Q: What does G₀W₀@r2SCAN (with r2SCAN's spin-orbit coupling added) give for orthorhombic ZnGeN2?
A: The smallest direct bandgap in single-shot GW (G₀W₀) with spin–orbit effects is 3.40 eV and the calculated ΔE_g (direct minus fundamental, SOC-corrected G0W0) is 0.00 eV.

Task: estimate the r2SCAN meta-GGA result for Fe5Ni4 (space group C2/m).
Answer: magnetization M 1.87 μ_B/atom

Q: What does r2SCAN meta-GGA give for monoclinic Al16Gd12La4O47 (space group Pm)?
A: The crystal density is 7.17 g/cm^3, the E_compound − E_competing phases is 28 meV/atom and the cohesive energy E_c is 6.76 eV per atom.

Task: estimate the r2SCAN meta-GGA result for the (110) surface of Cs2K (space group P42/mnm).
Answer: vacuum work function 2.01 eV

Task: estimate the r2SCAN+rVV10 result for the (11-1) surface of In3SbSe3 (space group Pm).
Answer: surface formation energy 0.42 J/m2

Task: estimate the QSGW with the vertex result for hexagonal CdAs2O6 (space group P63/mcm).
Answer: E_g (QSGW with vertex corrections) 6.06 eV and E_g^dir (QSGW + vertex) 6.19 eV

Q: What does r2SCAN meta-GGA give for hexagonal MoSeS (space group P-6m2)?
A: The formation energy per atom is -0.85 eV per atom.

Task: estimate the DFT (PBEsol) result for the (01-18) surface of La2Ni2S (space group R-3m) (no spin).
Answer: vacuum work function 3.19 eV